PBE gives a (10-10) film of ZrN (about 8 Å thick, with Ta for the outermost Zr) a vacuum work function of 3.78 eV.
PBE gives a F substitutional on O (F_O) (4-fold site) in Sc2ZnGeO6 (R3) (4.17% F) a cell parameter a of 5.248 Å, a lattice parameter c of 14.61 Å, an average nearest-neighbor distance at the 4-coordinate dopant site of 2.315 Å and a change in average atomic volume of 0.624 %.
PBE predicts that Zr3CN2(010) surface (Immm) (9.3 Å film) has an average nearest-neighbor distance of 2.218 Å, a height difference between the highest and lowest nuclei in the film of 7.024 Å and a shortest interatomic contact of 2.120 Å.
PBEsol+D3 gives a neutral Zn-on-Si antisite in ZnSiO3 (C2/m) (30-atom cell) (remark: doubtful: a missing or small moment may come from starting with too little spin, or none) a net spin magnetisation per cell of 0.000 Bohr magnetons and a largest on-site spin moment of 0.000 Bohr magnetons.
PBEsol gives Ta3VO10 (P-4) a cell parameter a of 6.942 Å and a lattice parameter c of 3.960 Å.
PBEsol predicts that the (001) surface of rock-salt HfN (Fm-3m) (9.0 Å film) has a surface energy of 1.81 J m-2.
PBEsol predicts that a Sn substitutional on Al (Sn_Al) (6-fold site) in ScAl3O6 (P-3m1) (16.7% Sn) has a cell parameter a of 3.185 Å, a lattice parameter c of 11.78 Å, an average nearest-neighbor distance at the 6-coordinate dopant site of 2.228 Å and a change in average atomic volume of 6.314 %.
r2SCAN predicts that ordered Sn0.5Ge0.25Si0.25 (R3m) has a mean density of states in a window of roughly ±0.4 eV centred on EF of 0.175 states/eV per atom.
PET-OMat-S (machine-learned potential) gives TaNbN2 (Imm2) (remark: without LO-TO splitting) a highest optical phonon frequency at Γ of 586 cm-1.
PET-OMat-S (machine-learned potential) predicts that a neutral Sb interstitial in Al5P2As2Sb (Imm2) (30-atom cell, from the pure elements) has a formation energy of 3.55 eV.
PBEsol gives In3GaO6 (R3) a volume of 11.9 Å^3/atom.
r²SCAN+rVV10 predicts that ordered SnS0.8Se1.2 (P-3m1) (remark: doubtful: it includes the strain energy of another functional's geometry) has a ΔHf of -0.49 eV/atom.